{"formula": "CsCl-type LaMg", "case": "structure optimized with r2SCAN", "xc": "LAK + Boltzmann transport with a constant relaxation time", "remark": "the same calculation in r2SCAN missed its lab check on Hall coefficients for a constant mean free path", "ordinary weak-field Hall coefficient at 295 K (negative if electron-like) [×10⁻¹⁰ m³/C]": -0.689}